rev-vdW-DF2 run on Al(N(CH₃)₂)F adsorbate on the Al₃Ta(110) slab with a terminating Al layer finished: minimum bond length from adsorbed-species aluminum to surface tantalum = 2.65 Å, shortest adsorbate-surface Al-Al bond length = 2.77 Å, minimum bond length from adsorbed-species nitrogen to surface aluminum = 2.03 Å, Al–N bond length in the adsorbate = 1.95 Å, C–N bond length in the adsorbate = 1.48 Å, Al–F bond length in the adsorbate = 1.69 Å